DFT results

HISS gives interstitial O near the interface of Al2O3 on As-terminated In0.5Ga0.5As(001) (0.0 Å into the amorphous Al2O3 from interface 1, the upper As-terminated (001) face of In0.5Ga0.5As against Al2O3, bonded to 2 Al + 1 Ga at charge 0, bonded to 2 Al at charge -2) (remark: one site in one model; one charge is only metastable; the glass itself may hold the carrier; the defect moves or rebonds away from this site; the same calculation in HSE06 missed its lab check) a 0/-2 CTL relative to the In0.5Ga0.5As VBM of 1.10 eV.

rev-vdW-DF2 predicts that NH3* → NH2* + H* on Mo(321) already carrying 7.2 × 10¹⁴ Br adatoms/cm² (A = 1.11 nm²) has a transition-state N–H bond length for the bond being broken of 1.40 Å, an imaginary frequency of the transition state (magnitude, rigid slab) of 1259 cm-1, a q_Bader(ads) at the TS of -0.35 e and a ΔZPE‡ (forward) of -0.19 eV.

r2SCAN ΔSCF on r2SCAN+rVV10 geometries predicts that a surface Hf atom (bonded to 6 O, and to C of the adsorbate; 1.3 Å below the adsorbate-free surface's top heavy atom) beside intact adsorbed hexafluorobutadiene on clean m-HfO2(-111) (θ = 0.76 nm⁻²) (remark: its lab check passed, but had no case like this; at best metastable, as a reacted form is lower; less sure for a transition metal in a compound) has a hafnium 4f7/2 core-electron binding energy shift (ΔCEBE) from the same level in the substrate of -0.32 eV, an initial-state component of the Hf 4f7/2 binding energy shift with respect to the substrate line of -0.33 eV and a final-state term of ΔE_B(Hf 4f7/2) relative to the substrate peak of 0.01 eV.

r2SCAN predicts that B at the Σ13 (510)[001] symmetric tilt grain boundary in bcc W (most stable site, one solute atom per 0.77 nm²) has a nearest W neighbour distance from the B solute of 2.36 Å, a B solute charge from Bader analysis of -1.18 e and a volume of the Voronoi polyhedron around the B solute of 11.2 Å3.

LC-ωPBE-D3(BJ)/SMD//B3LYP-D4 with no outer waters gives the aqueous conversion of [CoI2(H2O)4] (octahedral, quartet) to [CoI2(H2O)3] (trigonal bipyramidal, quartet) (water gained or lost referenced to the liquid) (remark: not checked against measurements) a Gibbs energy change under standard-state conditions at 25 °C of -2.2 kJ mol⁻¹.

r2SCAN+rVV10 on rev-vdW-DF2 geometries predicts that an ordered monolayer of the alcohol C12H26O (R-OH → RO* + H*, R = dodecyl, H* on a surface anion) on clean monoclinic ZrO2(001) (remark: not checked against measurements; the surface may rebuild to a lower form; a small difference, which magnifies errors; at one density or more, includes a rearrangement of the surface) has a reaction energy per additional molecule as coverage goes from 2.48 to 3.73 nm⁻² (negative if favourable) of -3.2 eV.

HSE06 predicts that the Fe–B complex (Fe_{Ga}–B_{Ga}) in wurtzite GaN (charge -1, spin 2, about C1 symmetry, nucleus: Ga with 4 N at 1.92 to 1.96 Å, 3.18 Å from the atom with the most spin) (remark: the isotropic part lacks core polarization) has an isotropic hf interaction constant a of ⁶⁹Ga of 8.35 MHz and a ⁶⁹Ga anisotropic hyperfine parameter b (A∥ = a + 2b) of 0.69 MHz.

r2SCAN predicts that an O atom (bonded to 1 In and 2 Ga; 3.27 Å from the defect) at interstitial H (charge -1; as a hydroxyl; nearest metals Ga at 2.3 Å, Zn at 2.6 Å, In at 2.7 Å, Ga at 2.7 Å and Ga at 3.0 Å) in amorphous In-Ga-Zn-O (In:Ga:Zn = 3:2:1) (remark: such values missed their lab check; a learned potential made the glass; it may ionize in a larger cell; metals trap two of the electrons, and in HSE06 such forms are almost never as stable as charge +1) has a ¹⁷O QCC (C_Q) of 5.23 MHz and an asymmetry parameter η of the electric field gradient tensor of 0.26.

RPBE on r2SCAN+rVV10 geometries predicts that one Pt adatom on free-standing monolayer 1H-MoS2 with two S vacancies, one per face at the closest possible separation, under 4% biaxial tensile strain (remark: the same calculation in r2SCAN+rVV10 missed its lab check) has a −ΔE_ads at the most stable site, relative to the free atom of 4.80 eV and a most favourable site energy, adatom on the perfect sheet taken as zero of -2.37 eV.

HISS gives a vacancy of Ge next to interstitial H in zinc-blende SiGe in F-43m (an ordered alloy, net spin 1 μB at charge 0 and 0 μB at charge -1) (remark: the same atoms are lower as another defect; the spin is unsure; such values missed their lab check) a ΔE_rel at q = 0, initial geometry q = -1 of 0.43 eV, a Huang-Rhys parameter for charge state 0, from the relaxed geometry of charge state -1 of 28, an energy of the effective phonon mode at charge 0, 1D configuration coordinate for the 0/-1 transition of 15 meV, a ΔE_rel at q = -1, initial geometry q = 0 of 0.34 eV, a Huang-Rhys parameter for charge state -1, from the relaxed geometry of charge state 0 of 25 and an energy of the effective phonon mode at charge -1, 1D configuration coordinate for the 0/-1 transition of 14 meV.

PBEsol on HSE06 geometries predicts that the Ga–C complex (Ga_{In}–C_{O}) in cubic In2O3 (charge +3, spin 1/2, on the In site with 6 O at a mean 2.19 Å, about C1 symmetry, nucleus: In with 5 O at 2.09 to 2.31 Å, 3.4 Å from the atom with the most spin) (remark: probably depends on the cell's size) has a ¹¹⁵In nuclear quadrupole coupling constant of 218 MHz and a spin density integrated over the atom's Voronoi cell of 0.011 electrons.

PBEsol predicts that the band of the bend of CH bonded to two C (mixed with the C-C stretch of CH bonded to two C; the 2nd highest in wavenumber of 9 such; one mode per cell) at the reacting site after the step O-H* + SiPh(OMe)3 → O-SiPh(OMe)2* + MeOH on hydroxylated α-Al2O3(0001) with a bridging OH density of 15.3 nm⁻² (simulation cell of 1.4 nm²) (remark: not checked against measurements; the product may have lower forms; rough, from few k-points) has an infrared band strength per cell, summed over the two in-plane axes of 9.9 km/mol.

r2SCAN-D4/SMD//B3LYP-D4 with no outer waters gives the reaction [Sn(C6H4O2)(OH)2(H2O)2] + C6H6O2 ⇌ [Sn(C6H4O2)2(H2O)2] + 2 H2O in aqueous solution (ligand, in any protonation state: catecholate) (remark: not checked against measurements, and ωB97M-V/SMD's mean absolute error on binding constants is 9.3 log units) a common logarithm of the reaction equilibrium constant at 25 °C of 1.6.

r2SCAN+rVV10 + harmonic transition-state theory on rescaled rev-vdW-DF2 geometries and vibrations predicts that diffusion of N toward the bulk at the stepped Ru(10-15) surface (9.9 at./nm² of adsorbed N (10 per simulation cell), weakest-bound atom migrating from the shallower (≤ 2.15 Å) to the deeper (2.15–4.3 Å) subsurface region, most stable site in each, others as surface spectators) (remark: not checked against measurements) has a lg(k/s⁻¹) at 200 °C of -9.2, a lg(k/s⁻¹) at 300 °C of -5.3 and a lg(k/s⁻¹) at 400 °C of -2.6.

rev-vdW-DF2 on r2SCAN+rVV10 geometries predicts that the reaction Si-Si + HCl → Si-Cl + H-Si of one molecule with one Si-Si bond in hydrogenated amorphous silicon (a-Si:H) containing 10% hydrogen (H12Si108 supercell) (averaged over 2 representative bonds) (remark: barely checked against measurements; a learned potential made the glass; some cells of the glass have a lower form; probably about 0.2 eV too low, to judge by coupled cluster on molecules; many such bonds gave no path; the molecule may have easier ways to react; at some sites the attacked bond doesn't fully break) has a saddle-point energy (isolated molecule + pristine glass taken as zero) of 0.64 eV.

r2SCAN+rVV10 on rescaled r2SCAN geometries predicts that Ar trapped at a vacancy of Al in Ni2Al3 in P-3m1 (the lowest of the inequivalent Al sites) (remark: not checked against measurements; includes the vacancy's move to another kind of site) has a log10 of the vacancy concentration per host atom required to trap 50% of the Ar at 100 °C of -48.5, a log10 of the vacancy concentration per host atom required to trap 50% of the Ar at 400 °C of -27.4 and a log10 of the vacancy concentration per host atom required to trap 50% of the Ar at 800 °C of -17.6.